formula & space group & theory & result \\
\hline
Y2MnRh4Ge3 & P-4m2 & r2SCAN & heat of formation -0.88 eV atom⁻¹ \\
Rb$_{2}$PaIr$_{3}$O$_{12}$ & No. 166 & HSE06 & maximum magnitude of the atomic-sphere moment μ(Ir) 1.04 μ_B; maximum magnitude of the atomic-sphere moment μ(O) 0.13 μ_B \\